Simulation summary

Compound  Space group  System  Method  Remark  Overall reaction energy per atom removed [eV]
α-AlF3(01-12) with one added AlF3 unit  -  reaction Al* + 3 F* + 2 Hhfac(g) → AlF(hfac)2(g) + 2 HF(g) at the added Al atom (originally bonded to 5 F), 1.92 nm² cell  RPBE//r²SCAN+rVV10  r2SCAN+rVV10 missed its lab check on which materials etch  1.35
fluorinated α-Al2O3(0001), with 15.3 F per nm²  -  reaction Al* + 3 F* + HI(g) → Al vacancy + AlF2I(g) + HF(g) at a top Al atom (originally bonded to 3 O and 3 F), 1.37 nm² cell  ωB97M-V//r²SCAN+rVV10  r2SCAN+rVV10 missed its lab check on which materials etch  4.99
bulk HfF4  C2/c  etch reaction HfF4(s) + 3 HNMe2(g) → HfF(NMe2)3(g) + 3 HF(g)  rev-vdW-DF2//r²SCAN+rVV10  only r2SCAN+rVV10 has a lab check's verdict  5.28